- YNiCdSi2 (I-4m2): optB86b-vdW DOS within ~0.2 eV of E_F 0.241 states/eV per atom
- K2AlH5 (P4/mmm): LDA lowest q = 0 optical phonon frequency ν_opt (minus sign if imaginary) 105.2 cm-1